1. Zn₀.₆₇Mg₀.₃₃O with 4.17% cation-site Be doping in the layered-hexagonal (h-BN-type) phase, layers held planar, no applied stress, one SQS realization with cell contents Zn₃₀Mg₁₆Be₂O₄₈: r2SCAN+rVV10 ECN(Zn) 4.5, average bond length lav of Zn 2.028 Å, ECN(Mg) 4.7, average bond length lav of Mg 2.023 Å, ECN(Be) 3.0, average bond length lav of Be 1.655 Å
2. bixbyite indium(III) oxide, Zr–O complex (Zr_In–Oᵢ), charge 0, spin 1/2, on the In site with 6 O at a mean 2.19 Å, about C1 symmetry, nucleus: O with 3 In at 2.11 to 2.23 Å and 1 Zr at 2.18 Å, 2.49 Å from the atom with the most spin: PBEsol on HSE06 geometries (remark: this charge is never the stable one; the sign means little, as η is near 1) ¹⁷O CQ -1.03 MHz
3. amorphous In-Ga-Zn oxide (In:Ga:Zn = 3:1:1), O atom (bonded to 4 In at 2.14 to 2.41 Å), defect-free, quenched sample 6: LAK on r2SCAN geometries (remark: such values missed their lab check; a learned potential made the glass) C_Q(¹⁷O) 3.25 MHz
4. dissociation step *CHCCHCHCHC → *CCHCHCHC + *CH on the (111) facet of Pt: r2SCAN+rVV10//rev-vdW-DF2 (remark: the same calculation in rev-vdW-DF2 missed its lab check) activation barrier relative to the adsorbed reactant 1.06 eV
5. clean α-Al₂O₃(0001), reaction AlCl3* + PEt3(g) → AlCl3(PEt3)* at a top Al atom (originally bonded to 3 O), in-plane supercell area: 1.37 nm2: ωB97M-V//r2SCAN+rVV10 (remark: not checked against measurements; a state may be metastable) reaction energy of ligand uptake 0.93 eV
6. c-boron nitride, Be–C complex (Be_B–C_N), -1 charge state, S = 1/2, near-C3v symmetry: DD-PBE0 on HSE06 geometries total boron spin population 0.04 electrons, total beryllium spin population 0.15 electrons, total carbon spin population 0.56 electrons, total nitrogen spin population 0.25 electrons
7. amorphous oxide with a metal composition of In:Ga:Zn = 2:1:2, O atom (of those within 4 Å) whose 1s level changes most at an O vacancy (charge +2): HSE06 on r2SCAN geometries (remark: such values missed their lab check; a learned potential made the glass; some sites include a lasting rearrangement of the glass) mean magnitude of the ¹⁷O quadrupolar coupling constant C_Q over the 3 sites coordinated by 2 In and 2 Zn 3.16 MHz, mean magnitude of the ¹⁷O quadrupolar coupling constant C_Q over the 3 sites coordinated by 3 In and 1 Zn 2.28 MHz, ¹⁷O NQCC magnitude abs(C_Q), averaged over the 4 sites where it is bonded to 1 In, 1 Ga and 1 Zn 5.42 MHz
8. β-Ga2O3 (space group C2/m), Se on O's site, threefold (two octahedral Ga neighbors) O site, charge +2, Se relaxed off the site, no free-carrier scattering, 1e20 defects/cm³, averaged over directions: r2SCAN + T-matrix and Boltzmann transport (remark: this method missed its lab check on dopants that give free carriers; the defect's scattering is probably a little low) phonon thermal conductivity at 200 K 19.1 W/mK, phonon thermal conductivity at 400 K 10.3 W/mK, phonon thermal conductivity at 600 K 7.22 W/mK
9. polar orthorhombic (Pca21) Hf0.5Zr0.5O2 with Sr on 6.25% of the cation sites and W on 6.25% of the cation sites, stress-free, one quasi-random Hf14Zr14Sr2W2O64 cell, uniform polarization reversal with the polar and spacer layers swapping roles: r2SCAN+rVV10 (remark: not checked against measurements) ΔEsw (switching barrier) 28.9 meV per formula unit, energy offset of the reversed-polarization state from the starting state, without dopant migration -7.2 meV per formula unit, spontaneous polarisation along c, taken as half the switched charge 52.3 μC/cm²
10. aqueous conversion of [Ti(C3H2O4)2(OH)(H2O)]⁻ (octahedral, singlet, ligand bound by 4 carboxyl O) to [Ti(C3H2O4)2(OH)]⁻ (square pyramidal, singlet, ligand bound by 4 carboxyl O), balanced by liquid water; ligand, in any protonation state: malonate: LC-ωPBE-D3(BJ)/SMD//B3LYP-D4 with no outer waters (remark: not checked against measurements) standard-state Gibbs free energy change (25 °C) 9.5 kJ mol⁻¹
11. diniobium nitride (Nb₂N) (space group P-31m), interstitial O atom, energetically preferred site, O with 6 Nb and 2 N neighbors, referenced to O₂ gas: r2SCAN+rVV10 on rescaled r2SCAN geometries (remark: not checked against measurements) solution energy without ZPE correction -2.84 eV, E_sol incl. r2SCAN ZPE -2.81 eV
12. ordered Hf₀.₅Zr₀.₅O₂ (space group Pc), Rh substitutional on Hf, polar orthorhombic phase, Hf and Zr in alternate (001) planes, charge -2, spin 1/2, about C1 symmetry, nucleus: O with 2 Zr at 1.96 to 2.05 Å and 1 Rh at 2.26 Å, 2.26 Å from the atom with the most spin: r2SCAN on HSE06 geometries ¹⁷O CQ -1.72 MHz, N↑ − N↓ in the atom's Voronoi cell 0.093 electrons